{"compound": "interstitial C at the coincidence interface of B20 CoSi(001) with bcc Ta(110)", "system": "one solute per 1.15 nm² of interface, lattice-matched at 6:15 surface cells with a 1° twist, mismatch strain of 2.7% and -3.2% taken up by Ta", "method": "GGA-PBEsol", "remark": "not checked against measurements; an idealized interface, with no sites tried inside the Ta; the interface was relaxed in a higher electronic state", "segregation energy from an interstitial site in bulk CoSi (negative if bound) (most stable site) [eV]": -5.11}